1. zinc(II) oxide (ZnO), Ge-for-Zn substitution: r2SCAN with HSE06 band edges (remark: further charges may be stable) trap level Et − Ev (+1/0) 2.49 eV
2. monoclinic NaAuP (C2/m, monoclinic), 197Au Mössbauer effect: r2SCAN nuclear quadrupole splitting of Au -6.12 mm/s, Vzz(Au) -52.7 ×10²¹ V/m², asymmetry parameter η of the Au EFG tensor 0.77